DFT results

compound & space group & system & functional & result \\
\hline
ordered CuGa$_{0.5}$Al$_{0.5}$S$_{2}$ & I$\bar{4}$ & +2.25% biaxial strain in the (001) plane, other dimensions held & PET-OMAD-S+D3(BJ) (machine-learned potential) & elastic strain energy 10.44 meV/atom; half-trace of the in-plane stress tensor (compression negative) 4.005 GPa \\
AgInSTe & I2$_{1}$2$_{1}$2$_{1}$ & - & PBE+D3 & mean atomic volume 28.6 A^3/atom \\